Computed values

In2MgGeN4 (I-42m, No. 121)
functional: DFT-HSE06
complexity factor of the electrons in HSE06: 1
electron mass in HSE06, in the lightest direction: 0.17 mₑ
electron mass in HSE06, in the heaviest direction: 0.19 mₑ
least vertical distance from the electrons' band to the next, near its edge, in HSE06: 2.6 eV
assured complexity factor of the electrons in HSE06: 1
assured density-of-states mass of the electrons in HSE06: 0.17 mₑ

film of hexagonal TaB2(10-12) on cubic KHgF3(110)
functional: r²SCAN+rVV10 with HSE06 band edges
remark: this method failed a lab check: a barrier's change between two metals on one substrate
electron barrier: -0.245 eV
hole barrier: 2.41 eV

CdBr2/In2Se3-down bilayer
functional: r²SCAN+rVV10 with HSE06 band edges
electron barrier from the lower sheet into the upper: 0.470 eV

1L ZrSe2 contacted by PtTe
functional: r²SCAN+rVV10
unrelaxed work of separation: 0.304 J/m²
spacing: 3.38 Å
work function of the contact: 4.78 eV
change of vacuum level on adding the sheet: 0.422 eV